r²SCANh run on pyrochlore lutetium stannate finished: theoretical direct band gap = 4.38 eV, density ρ = 8.56 g cm⁻³, formation energy with respect to competing phases = -22 meV/atom
r²SCAN+rVV10 run on Mg3Se2S (P-3m1) finished: shear modulus = 51 GPa, elastic modulus (E) = 124 GPa